ωB97M-V//ωB97X-D3(BJ) predicts that gaseous TaF2(NH2)⁻ (anion of: amidodifluorotantalum) has a lowest-energy spin multiplicity of 2.

ωB97M-V//ωB97X-D3(BJ) predicts that gaseous GaH2(AsH3)⁻ (anion of: (arsine)dihydridogallium) has a lowest-energy spin multiplicity of 1.

ωB97M-V//ωB97X-D3(BJ) predicts that gaseous ReO⁻ (anion of: rhenium monoxide) has a lowest-energy spin multiplicity of 5.

ωB97M-V//ωB97X-D3(BJ) predicts that gaseous FeCpMe(CO)⁻ (anion of: carbonyl(cyclopentadienyl)(methyl)iron) has a lowest-energy spin multiplicity of 2.

ωB97M-V//ωB97X-D3(BJ) predicts that gaseous TaF⁻ (anion of: tantalum monofluoride) has a lowest-energy spin multiplicity of 4.

ωB97M-V//ωB97X-D3(BJ) gives gaseous RuBr2⁺ (cation of: ruthenium dibromide) (remark: a ground state's spin is unsure) a lowest-energy spin multiplicity of 4.

ωB97M-V//ωB97X-D3(BJ) gives gaseous IrMe⁺ (cation of: methyliridium) a lowest-energy spin multiplicity of 4.

ωB97M-V//ωB97X-D3(BJ) predicts that gaseous MoCp2Me⁺ (cation of: bis(cyclopentadienyl)(methyl)molybdenum) (remark: a ground state's spin is unsure) has a lowest-energy spin multiplicity of 3.

ωB97M-V//PBE0-D3(BJ) gives gaseous RuBr4 a spin multiplicity 2S+1 of the electronic ground state of 1.

ωB97M-V//PBE0-D3(BJ) predicts that gaseous VCl3(NHtBu) has a spin multiplicity 2S+1 of the electronic ground state of 2.

ωB97M-V//ωB97X-D3(BJ) gives gaseous MoO2Cl⁻ (anion of: chlorodioxomolybdenum) (remark: a ground state's spin is unsure) a lowest-energy spin multiplicity of 3.

ωB97M-V//ωB97X-D3(BJ) predicts that gaseous Co(EtCp) (name: (ethylcyclopentadienyl)cobalt) has a lowest-energy spin multiplicity of 3.

ωB97M-V//ωB97X-D3(BJ) predicts that gaseous ReH⁺ (cation of: rhenium monohydride) has a lowest-energy spin multiplicity of 6.

ωB97M-V//ωB97X-D3(BJ) gives gaseous CoCp⁻ (anion of: (cyclopentadienyl)cobalt) (remark: a structure keeps a stray imaginary mode) a lowest-energy spin multiplicity of 4.

ωB97M-V//ωB97X-D3(BJ) predicts that gaseous Rh(CO)(CNMe)⁻ (anion of: carbonyl(methyl isocyanide)rhodium) has a lowest-energy spin multiplicity of 1.

ωB97M-V//ωB97X-D3(BJ) predicts that gaseous Mn(iPr-amd)⁻ (anion of: (N,N'-diisopropylacetamidinato)manganese) has a lowest-energy spin multiplicity of 6.

ωB97M-V//ωB97X-D3(BJ) gives gaseous AlMe(OH)⁻ (anion of: hydroxo(methyl)aluminium) a lowest-energy spin multiplicity of 1.

ωB97M-V//ωB97X-D3(BJ) predicts that gaseous OsO2Cl⁻ (anion of: chlorodioxoosmium) has a lowest-energy spin multiplicity of 1.

ωB97M-V//ωB97X-D3(BJ) predicts that gaseous RuBr2(CO)⁻ (anion of: dibromo(carbonyl)ruthenium) has a lowest-energy spin multiplicity of 2.

ωB97M-V//ωB97X-D3(BJ) predicts that gaseous Ir(O)H2⁻ (anion of: dihydridooxoiridium) has a lowest-energy spin multiplicity of 1.

ωB97M-V//ωB97X-D3(BJ) gives gaseous V(O)H⁺ (cation of: hydridooxovanadium) a lowest-energy spin multiplicity of 2.

ωB97M-V//ωB97X-D3(BJ) gives gaseous Ta(NtBu)(OH)2⁻ (anion of: (tert-butylimido)dihydroxotantalum) a lowest-energy spin multiplicity of 1.

ωB97M-V//ωB97X-D3(BJ) gives gaseous ZrHF⁻ (anion of: fluorohydridozirconium) a lowest-energy spin multiplicity of 2.

ωB97M-V//ωB97X-D3(BJ) predicts that gaseous MoO2Et⁺ (cation of: ethyldioxomolybdenum) has a lowest-energy spin multiplicity of 1.

ωB97M-V//ωB97X-D3(BJ) predicts that gaseous Cu(acac)Cl (acac: acetylacetonate) has a 2S+1 (ground state) of 2.

ωB97M-V//ωB97X-D3(BJ) predicts that gaseous Ir(acac)(C2H4)⁻ (anion of: (acetylacetonato)(ethylene)iridium) has a lowest-energy spin multiplicity of 2.

ωB97M-V//ωB97X-D3(BJ) predicts that gaseous SOBr⁻ (anion of: bromooxosulfur) (remark: a ground state's spin is unsure) has a lowest-energy spin multiplicity of 3.

ωB97M-V//PBE0-D3(BJ) predicts that gaseous Ge(NEt2)2 has a spin multiplicity 2S+1 of the electronic ground state of 1.

ωB97M-V//ωB97X-D3(BJ) predicts that gaseous WMe⁺ (cation of: methyltungsten) has a lowest-energy spin multiplicity of 5.

ωB97M-V//ωB97X-D3(BJ) gives gaseous As(NH2) (name: amidoarsenic) (remark: a ground state's spin is unsure) a lowest-energy spin multiplicity of 3.

ωB97M-V//PBE0-D3(BJ) gives gaseous MoOBr3 a spin multiplicity 2S+1 of the electronic ground state of 2.

ωB97M-V//ωB97X-D3(BJ) gives gaseous Ni(tmeda)(SiH3)Cl (tmeda: tetramethylethylenediamine) a 2S+1 (ground state) of 1.